First-principles data

Be4B in P4/nmm
functional: r2SCAN
density of states at the Fermi level: 0.087 per eV per atom

hexagonal DyRhIn in P-62m
functional: r2SCAN
density of states at the Fermi level: 0.59 per eV per atom

hexagonal LaFe2Ni3 in P6/mmm
functional: r2SCAN
density of states at the Fermi level: 0.42 per eV per atom

hexagonal Sc3IrGa3Si2 in P-62m
functional: r2SCAN
density of states at the Fermi level: 0.24 per eV per atom

hexagonal SrZnSi in P63/mmc
functional: r2SCAN
density of states at the Fermi level: 0.26 per eV per atom

Ti5Si4 in Pnma
functional: r2SCAN
density of states at the Fermi level: 0.52 per eV per atom

tetragonal ZrAl2Ge in I4/mmm
functional: r2SCAN
density of states at the Fermi level: 0.40 per eV per atom

VSiP in C2/m
functional: r2SCAN
density of states at the Fermi level: 0.19 per eV per atom